Q: What does r2SCAN+rVV10 give for SrLa2Te3 (P-3m1)?
A: The tellurium 5p band centre (filled states only, Fermi level at zero) is -3.88 eV.

Q: What does r2SCAN+rVV10 give for In1 Mg1 Te2 (R-3m)?
A: The tellurium 5p band centre (filled states only, Fermi level at zero) is -2.98 eV.

Task: estimate the r2SCAN+rVV10 result for BaYbCdSbP (Cmc21).
Answer: phosphorus 3p band centre (filled states only, Fermi level at zero) -2.94 eV

Q: What does r2SCAN+rVV10 give for Bi4 Y2 Zn1 (P-4m2)?
A: The bismuth 6p band centre (filled states only, Fermi level at zero) is -2.74 eV.

Task: estimate the r2SCAN result for Al1 Cu1 S4 Ti1 (Imma).
Answer: sulfur 3p band centre (filled states only, Fermi level at zero) -3.62 eV

Task: estimate the r2SCAN+rVV10 result for Sb5 Se1 Y6 (C2/m).
Answer: selenium 4p band centre (filled states only, Fermi level at zero) -4.52 eV

Q: What does r2SCAN give for Ca2 La1 S4 Sc1 (P2/m)?
A: The sulfur 3p band centre (filled states only, Fermi level at zero) is -4.74 eV.

Task: estimate the r2SCAN result for C1 Hf1 Se1 Ti1 (P-6m2).
Answer: selenium 4p band centre (filled states only, Fermi level at zero) -4.81 eV

Task: estimate the r2SCAN result for La4SnCSb (Cmcm).
Answer: tin 5p band centre (filled states only, Fermi level at zero) -1.61 eV, C 2p orbital occupancy per atom 3.0, carbon 2p band centre (filled states only, Fermi level at zero) -2.06 eV, Sb 5s orbital occupancy per atom 1.6, antimony 5s band centre (filled states only, Fermi level at zero) -9.36 eV and Sb 5p orbital occupancy per atom 3.8

Task: estimate the r2SCAN+rVV10 result for Ge1 Sb4 Th5 (I4/m).
Answer: germanium 4p band centre (filled states only, Fermi level at zero) -2.06 eV, Sb 5s orbital occupancy per atom 1.4, antimony 5s band centre (filled states only, Fermi level at zero) -9.65 eV, Sb 5p orbital occupancy per atom 3.6 and antimony 5p band centre (filled states only, Fermi level at zero) -2.94 eV

Task: estimate the r2SCAN+rVV10 result for Co1 Cs1 Pu1 Se3 (Cmcm).
Answer: plutonium 5f band centre (filled states only, Fermi level at zero) -1.14 eV, Se 4p orbital occupancy per atom 4.7 and selenium 4p band centre (filled states only, Fermi level at zero) -2.84 eV

Task: estimate the r2SCAN result for Ga1 Mn2 S4 (Fd-3m).
Answer: sulfur 3p band centre (filled states only, Fermi level at zero) -3.57 eV